We ran HSE06 ΔSCF on r2SCAN+rVV10 geometries on a C atom (in C7H8OSi; bonded to H and 2 C; one of 5 alike) of the adsorbed product of the step O-H* + O-SiPh(OMe)2* → (O)2SiPh(OMe)* + MeOH (earlier: SiPh(OMe)3 binds at O-H and loses OMe as MeOH) on amorphous SiO₂ surface with OH at an areal density of 4.1 nm⁻² (coverage 0.69 per nm²) (remark: not checked against measurements; one small patch, and a learned potential made the glass; the surface is metastable, as it has a lower form; the product may have lower forms) and found that its core-level C 1s binding-energy shift (relative to C bonded to H and 2 C in gaseous SiPh(OMe)3, 1.39 and 1.40 Å from its heavy neighbours) is 0.26 eV.
When a C atom (bonded to H and 2 O) of intact adsorbed HCOOH on amorphous HfO2 with 6.7 OH per nm² (coverage 0.84 per nm²) is calculated with r2SCAN ΔSCF on r2SCAN+rVV10 geometries (remark: not checked against measurements; one small patch, and a learned potential made the glass; at best metastable, as a reacted form is lower; less sure, as electrons probably drifted into a level that the hole pulls down), the ΔBE(C 1s) vs. C bonded to H and 2 O in HCOOH(g) is -2.06 eV and the final-state (screening) part of the C 1s shift (relative to C bonded to H and 2 O in gaseous HCOOH) is -2.40 eV.
When a C atom (in C3H9Si; bonded to 3 H and Si; one of 3 alike) of reacted SiMe3(OH) (split into C3H9Si (on Si) and OH (on Si)) on bare Si(100), with buckled dimers (p(2×2)) (coverage 0.85 per nm²) is calculated with r2SCAN ΔSCF on r2SCAN+rVV10 geometries (remark: not checked against measurements; other products may be lower), the core-level C 1s binding-energy shift (relative to C bonded to 3 H and Si in gaseous SiMe3(OH)) is -0.77 eV, the initial-state part of the C 1s shift (relative to C bonded to 3 H and Si in gaseous SiMe3(OH)) is 0.85 eV and the final-state (screening) part of the C 1s shift (relative to C bonded to 3 H and Si in gaseous SiMe3(OH)) is -1.62 eV.
When a C atom (in CH3; bonded to 3 H, and to 2 Ru of the surface) of the adsorbed product of the step AlMe3 → AlMe2* + Me* on pristine Ru(0001) (coverage 0.99 per nm²) is calculated with RPBE ΔSCF on r2SCAN+rVV10 geometries (remark: not checked against measurements; the product may have lower forms), the C 1s core-electron binding energy shift (ΔCEBE) relative to C attached to 3 H and Al in an isolated Al(CH3)3 molecule, once the adsorbate-free surface's work function is added is -0.61 eV.